Within PBEsol, the (110) surface of Cu2HgGeSe2Te2 (space group Fmm2) (11.9 Å film) is found to have a surface energy σ of 0.45 J m⁻².
Within r2SCAN, P at the S position (next to 2 Sn and 1 Zr) in a sheet of S2 Sn1 Te2 Zr1 (1 in 12) (remark: doubtful) is found to have a WF of 5.75 eV.
Bi8 Pd1 Rh2 Zn1 (space group I4/mmm) was studied in HSE06, where its compression modulus equals 79 GPa.
An ultrathin sheet of F1 Mn1 Se1 (space group P3m1) (2 layers) was studied in r2SCAN+rVV10, where its average DOS within approximately ±0.2 eV of the Fermi level equals 0.314 states/eV per atom, its electron spin polarization in an energy window around EF equals 99.99 % and its largest local spin magnetic moment μ_spin equals 4.006 Bohr magnetons.
Hf1 N3 Zn3 Zr17 (space group P1) was studied in HSEsol, where its average DOS within approximately ±0.4 eV of the Fermi level equals 0.606 states/eV per atom.
Within PBEsol, Si at the B position (site 4 of 5) in B5 In2 N7 (space group Cm) (1 in 15) is found to have a calculated energy of the lowest unoccupied state relative to the highest occupied state of 0.000 eV.
Within r2SCAN, Cd at the Ir position in Al3 Ir1 (space group P6_3/mmc) (25% Cd) (remark: doubtful: the cells may differ in a second way, such as a distortion that only some of them made, so their differences needn't come from the stated change) is found to have an average DOS within approximately ±0.4 eV of the Fermi level of 0.236 states/eV per atom.
Within GFN1-xTB (tight binding), Ge6 Si1 Sn1 (space group Cm) is found to have an average DOS within approximately ±0.4 eV of the Fermi level of 0.092 states/eV per atom.
TiNbAlC (space group P-3m1) was studied in PBEsol, where its average DOS within approximately ±0.4 eV of the Fermi level equals 0.339 states/eV per atom.
Within MS-PBEl, In at the Ta position in rock-salt TaC (1 in 27) (remark: doubtful: it includes the strain energy of another functional's geometry) is found to have a substitutional energy of 4.91 eV.
The (100) surface of PtCu3 (space group I4/mmm) (3.7 Å film) was studied in MACE-MPA-0 (machine-learned potential), where its surface energy σ equals 1.50 J m⁻².
The (010) surface of Fe2P2O7 (space group C2/m) (12.0 Å film) was studied in PBEsol, where its magnetization M equals 0.73 μB per atom.
Within SevenNet-l3i5 (machine-learned potential), PdNi4 (space group C2/m) is found to have a formation energy of 0.03 eV/atom.
Within PBEsol, the (100) surface of MgSe2 (space group C2/m) (9.2 Å film) (remark: doubtful) is found to have a WF of 5.27 eV.
The (11-20) surface of Fe1 H6 Mg1 Rb2 (space group P-3m1) (11.9 Å film) was studied in v2-sregTM, where its electron affinity (EA) equals 1.70 eV.
Within PBEsol, Hf at the Sc position in Cu1 Ga2 Sc1 (space group P4/mmm) (1 in 8) is found to have a substitutional energy of 0.10 eV.
Within PBE0, a neutral vacancy on the O sublattice (site 1 of 2) in monoclinic BaCO3 (40-atom cell) is found to have a calculated largest energy gap near the Fermi level of 5.180 eV and a calculated energy of the lowest unoccupied state relative to the highest occupied state of 5.180 eV.
Cd2Hg2ZnSe4S (space group Cm) was studied in HSE06, where its calculated band gap equals 0.92 eV.
Within HSE06, neutral Co on the Ga site in Heusler HfCo2Ga (32-atom cell, from the pure elements) (remark: doubtful: it includes the strain energy of another functional's geometry) is found to have a ΔEf of 0.06 eV.
Ga1 H1 Rb1 Sb1 (space group P3m1) was studied in HSE06, where its calculated direct band gap equals 1.346 eV.
Within optB88-vdW, the (001) surface of Ni1 O3 Si1 (space group C2/c) (7.3 Å film) is found to have a largest local spin magnetic moment μ_spin of 1.637 Bohr magnetons.
Within HSE06, the (100) surface of Ni6 Sn1 Te2 (space group I4mm) (5.6 Å film) (remark: doubtful: it includes the strain energy of another functional's geometry) is found to have a surface energy σ of 1.17 J m⁻².
A neutral Ge-on-Si antisite in Sn3Ge7Si2 (space group C2) (36-atom cell) was studied in r2SCAN, where its average DOS within approximately ±0.4 eV of the Fermi level equals 0.048 states/eV per atom.
Within MS-B86bl, a neutral Sc-on-Bi antisite in Sc2Ti2BiSb (space group I4mm) (30-atom cell, from the pure elements) (remark: doubtful: it includes the strain energy of another functional's geometry) is found to have a ΔEf of 3.07 eV.
Within HSE06, neutral H in an interstitial position in Al4 Au8 Y1 (space group C2/m) (26-atom cell, from the pure elements) (remark: doubtful: it includes the strain energy of another functional's geometry) is found to have a ΔEf of 0.81 eV.
An ultrathin sheet of Ag2 Se4 W1 (space group I-42m) (2 layers) was studied in r2SCAN, where its IP equals 5.34 eV.
Within PET-OMAD-S (machine-learned potential), Nb at the Mo position (site 1 of 2) in Mo2 Se8 Ta1 W1 (space group Cm) (1 in 4) (remark: doubtful: it includes the strain energy of another functional's geometry) is found to have a substitutional energy of -0.66 eV.
Within r2SCAN, Ni1 Ti2 (space group I4/mcm) is found to have a lattice constant a of 5.998 angstrom, a c-axis length of 4.902 angstrom, a ρ_calc of 5.817 g cm⁻³, a mean nearest-neighbour (NN) spacing of 2.526 angstrom and a closest atom–atom distance of 2.451 angstrom.
The (100) surface of Ir2 La5 Zn5 (space group C2/m) (11.5 Å film) was studied in r2SCAN+D3(BJ)-ATM, where its calculated band gap equals 0.00 eV.
The (10-10) surface of Mn1 P2 Ti6 (space group P-62m) (11.7 Å film) was studied in PBEsol, where its surface energy σ equals 2.01 J m⁻².
The (11-20) surface of LaFe2Si (space group R-3m) (8.1 Å film) was studied in PBEsol, where its WF equals 3.60 eV.
Within LMBJ, Sb at the Se position in Ag1 Ba1 S2 Se1 Y1 (space group Cmcm) (1 in 6) is found to have a total magnetic moment per cell of 1 Bohr magnetons and a largest local spin magnetic moment μ_spin of 0.234 Bohr magnetons.